1. wurtzite AlN in P63mc, Ga on Al's site, neutral, 1e20 defects/cm³, averaged over directions: r²SCAN + T-matrix and Boltzmann transport (remark: this method missed its lab check) κ_lat at 300 K with the defects modeled as pure mass disorder 193 W m⁻¹ K⁻¹, lattice thermal conductivity at 300 K with defect scattering from force-constant changes only 329 W m⁻¹ K⁻¹
2. non-crystalline InGaZnO4 formed by cooling at 270 kelvin per picosecond, Ga atom (bonded to 5 O; 2.60 Å from the defect) at interstitial H (charge +1; as a hydroxyl; nearest metals Ga at 2.3 Å, Zn at 2.5 Å, Zn at 2.6 Å, Ga at 2.6 Å and Zn at 2.8 Å): LAK on r²SCAN geometries (remark: such values missed their lab check; a learned potential made the glass; includes a lasting rearrangement of the glass) C_Q (e²qQ/h) of ⁷¹Ga 13.2 MHz
3. elementary step *MoOCl4 + *SiH3 → *MoOCl3 + *SiH3Cl on the Mo(321) surface: optB88-vdW//rev-vdW-DF2 (remark: this method puts whole depositions too far uphill) ΔrE for separately adsorbed species 0.16 eV
4. N-substituted SiGe (F-43m, Ge-site dopant fraction 6.25%, dopant concentration 1.5×10²¹ cm⁻³), ordered alloy, periodic dopants (q = 0, site sym. 3m), undoped r2SCAN cell, w/o SOC: HSE06 on r²SCAN geometries (remark: not checked against measurements; another form is close in energy, and other methods may prefer it) ΔEV on doping (host-core aligned) -0.092 eV, spectral weight retained by the valence band edge 79 %, proportion of the VBM wavefunction residing on N 2.8 %, VBM spin splitting (minority − majority) -0.043 eV, conduction-band shift ΔEc relative to the undoped crystal, aligned at the host cores -0.072 eV, Bloch character retained by the conduction band edge 52 %